Simulation summary

| crystal | space group | case | functional | remark | result |
|---|---|---|---|---|---|
| Mg$_2$LuAg | F$\bar{4}$3m | - | rev-vdW-DF2 | - | enthalpy of formation -0.11 eV per atom |
| BaZn$_2$SnGe | Imm2 | - | PET-MAD-S 1.6 (machine-learned potential) | without LO-TO splitting | top zone-centre optical mode 182 cm-1 |
| LuSbO$_4$ | I4$_1$/a | - | r2SCAN+D3(BJ) | - | lowest zone-center optical phonon frequency (negative if imaginary) 61.48 cm-1; mean high-frequency relative permittivity 4.241; n$_∞$ (orientational average) 2.059; birefringence (n$_e$ − n$_o$) -0.046 |
| Ti$_4$Rh | R$\bar{3}$m | - | r²SCAN | - | volume 15.9 Å³/atom |
| PdNiAuSn | I-4m2 | - | PBEsol | - | computed VBM–CBM gap 0.00 eV |
| Re3Si4 | I4/mmm | - | PET-OMat-S (machine-learned potential) | - | volume 13.3 Å³/atom |
| K$_2$MnCl$_4$Br$_2$ | I4/mmm | +2.4% biaxial strain in the (001) plane | HSE06 | - | volume 29.0 Å³/atom |
| ScPd$_4$CuGa$_2$ | P4/mmm | - | HSE06 | - | volume 14.9 Å³/atom |